Simulation summary

## anatase-phase TiO2, (100) film, 0% epitaxial strain, I41/amd structure
PBEsol results
remark: not checked against measurements
strain energy relative to the stress-free cell: 0.0 meV per formula unit
mean in-plane stress (positive if tensile): 0.0 GPa